DFT results

crystal & symmetry & case & method & remark & E_form [eV] \\
\hline
Cd2ZnSSe2 & I-4m2 & neutral S interstitial, 30-atom cell, from the pure elements & r2SCAN+D4 & doubtful: it includes the strain energy of another functional's geometry & 1.2 \\
monoclinic AgAl₆ & C2/m, No. 12 & neutral Ag_Al center (next to 2 Ag and 10 Al), supercell of 28 atoms, under aluminum-rich conditions & r2SCAN & doubtful: it includes the strain energy of another functional's geometry & -0.2 \\
monoclinic hafnium zirconate & Pc, No. 7 & neutral Cuᵢ center, pure-element reservoirs, 24-atom supercell & SevenNet-l3i5 (machine-learned potential) & - & 3.6 \\
BiSbSeTe₂ & - & neutral Te_Sb center in a sheet, pure-element reservoirs, 20-atom supercell & PET-OMat-S (machine-learned potential) & - & 1.0 \\